DFT results

Q: What does GGA-PBEsol give for Zn3MgCd2O6 (Cm, no. 8)?
A: The volumetric mass density is 5.722 g cm⁻³, the mean nearest-neighbour distance is 2.004 angstrom, the lattice parameter along the a axis is 17.92 angstrom, the cell length b is 3.347 angstrom, the unit-cell edge length c is 5.238 angstrom and the lattice parameter β (conventional cell) is 90.04 °.

Task: estimate the HSE result for Ga3InSr2O8 (R-3m, no. 166).
Answer: volumetric mass density 5.683 g cm⁻³, mean nearest-neighbour distance 2.084 angstrom, lattice parameter along the a axis 6.293 angstrom, unit-cell edge length c 16.03 angstrom, average nearest-neighbor distance around In (CN = 6) 2.191 angstrom and average nearest-neighbor distance around Ga (CN = 6) 2.046 angstrom

Q: What does r²SCAN+rVV10 give for ordered IrI2.5Br0.5 (Cm, no. 8)?
A: The volumetric mass density is 7.162 g cm⁻³, the mean nearest-neighbour distance is 2.615 angstrom, the lattice parameter along the a axis is 6.797 angstrom, the cell length b is 11.61 angstrom, the unit-cell edge length c is 6.803 angstrom and the lattice parameter β (conventional cell) is 108.4 °.

Q: What does r²SCAN give for InRh4Hf3 (C2/m, no. 12)?
A: The volumetric mass density is 12.90 g cm⁻³, the mean nearest-neighbour distance is 2.722 angstrom and the average nearest-neighbor distance around Hf (CN = 8) is 2.794 angstrom.

Task: estimate the rev-vdW-DF2 result for InAlGa6Se4S4 (Cm, no. 8).
Answer: volumetric mass density 4.348 g cm⁻³, mean nearest-neighbour distance 2.415 angstrom, lattice parameter along the a axis 32.53 angstrom, cell length b 3.724 angstrom, unit-cell edge length c 6.459 angstrom and lattice parameter β (conventional cell) 101.4 °

Task: estimate the r²SCAN result for Zn2Pt2RhIrSc2 (P-4m2, no. 115).
Answer: volumetric mass density 12.28 g cm⁻³, mean nearest-neighbour distance 2.706 angstrom, average nearest-neighbor distance around Rh (CN = 8) 2.709 angstrom and average nearest-neighbor distance around Ir (CN = 8) 2.711 angstrom

Q: What does HSE give for CuSrO4 (P-1, no. 2)?
A: The volumetric mass density is 4.514 g cm⁻³, the mean nearest-neighbour distance is 1.739 angstrom, the lattice parameter along the a axis is 4.530 angstrom, the cell length b is 5.705 angstrom, the unit-cell edge length c is 6.265 angstrom and the average nearest-neighbor distance around Sr (CN = 6) is 2.558 angstrom.

Task: estimate the GGA-PBEsol result for Er4Co4B3C (Fmmm).
Answer: volumetric mass density 8.560 g cm⁻³, mean nearest-neighbour distance 2.041 angstrom, lattice parameter along the a axis 7.317 angstrom, cell length b 7.410 angstrom, unit-cell edge length c 13.58 angstrom and average nearest-neighbor distance around C (CN = 2) 1.796 angstrom

Q: What does GGA-PBEsol give for BeZnSnGeP4 (I-4)?
A: The volumetric mass density is 4.094 g cm⁻³, the mean nearest-neighbour distance is 2.272 angstrom, the lattice parameter along the a axis is 5.385 angstrom, the unit-cell edge length c is 10.90 angstrom, the average nearest-neighbor distance around Be (CN = 4) is 2.198 angstrom and the average nearest-neighbor distance around Zn (CN = 4) is 2.333 angstrom.

Task: estimate the r²SCAN result for AlGa4Rh (I4/mcm, no. 140).
Answer: volumetric mass density 6.886 g cm⁻³, mean nearest-neighbour distance 2.572 angstrom, lattice parameter along the a axis 6.389 angstrom, unit-cell edge length c 9.659 angstrom and average nearest-neighbor distance around Rh (CN = 10) 2.604 angstrom

Task: estimate the GGA-PBEsol result for La4B2O5 (C2/m, no. 12).
Answer: volumetric mass density 7.037 g cm⁻³, mean nearest-neighbour distance 1.934 angstrom, lattice parameter along the a axis 12.12 angstrom, cell length b 3.731 angstrom, unit-cell edge length c 8.963 angstrom and lattice parameter β (conventional cell) 130.1 °

Q: What does r²SCAN give for Sc4CrCuC4 (Cm)?
A: The volumetric mass density is 4.172 g cm⁻³, the mean nearest-neighbour distance is 2.021 angstrom, the lattice parameter along the a axis is 10.39 angstrom, the cell length b is 4.663 angstrom, the unit-cell edge length c is 6.461 angstrom and the lattice parameter β (conventional cell) is 119.2 °.

Q: What does r²SCAN give for La3Ni2N3SbP (Cmcm)?
A: The volumetric mass density is 7.095 g cm⁻³, the mean nearest-neighbour distance is 2.198 angstrom, the lattice parameter along the a axis is 5.714 angstrom, the cell length b is 22.07 angstrom, the unit-cell edge length c is 5.411 angstrom and the average distance from P to the nearest atom is 1.707 angstrom.

Task: estimate the r²SCAN result for Ca7ZnRu2O12 (R32).
Answer: volumetric mass density 4.468 g cm⁻³, mean nearest-neighbour distance 2.124 angstrom, lattice parameter along the a axis 9.318 angstrom, unit-cell edge length c 10.97 angstrom, average nearest-neighbor distance around Ca (CN = 6) 2.429 angstrom and average nearest-neighbor distance around Zn (CN = 6) 2.204 angstrom

Task: estimate the r²SCAN result for Lu4Y4C3N (C2/m, no. 12).
Answer: volumetric mass density 7.213 g cm⁻³, mean nearest-neighbour distance 2.414 angstrom, lattice parameter along the a axis 12.20 angstrom, cell length b 7.066 angstrom, unit-cell edge length c 7.200 angstrom and lattice parameter β (conventional cell) 124.9 °

In the lab, CuLaSO (P4/nmm) shows a density of 6.14 g/cm³ (measured density).
Task: estimate the GGA-PBEsol result for CuLaSO (R3m, no. 160).
Answer: volumetric mass density 4.718 g cm⁻³, mean nearest-neighbour distance 2.038 angstrom, average distance from O to the nearest atom 1.820 angstrom and average distance from S to the nearest atom 2.076 angstrom